{"compound": "Y2Co3Si", "space_group": "R-3m", "system": "(01-15) surface, no spin", "method": "GGA-PBEsol", "electron work function [eV]": 3.27}
{"compound": "SrPtIn", "space_group": "Pnma", "system": "(210) surface", "method": "r2SCAN meta-GGA", "electron work function [eV]": 3.21}